| crystal | system | theory | remark | breaking Ni-O bond distance at the TS [angstrom] | imaginary frequency of the transition state (magnitude, rigid slab) [cm-1] | q_ads(TS), net Bader charge [e] | ZPE difference between transition state and initial state [eV] |
|---|---|---|---|---|---|---|---|
| reaction Ni(acac)* → Ni* + acac* on Al-terminated NiAl(100) | acac: acetylacetonate | rev-vdW-DF2 | the saddle is mainly another motion than the bond's breaking | 2.24 | 154 | -3.53 | -0.02 |
| the reaction Ni(dmap)2* → Ni(dmap)* + dmap* on Ni/Si-terminated NiSi(111) | dmap: 1-dimethylamino-2-propoxide | rev-vdW-DF2 | - | 2.72 | 78 | -1.70 | -0.01 |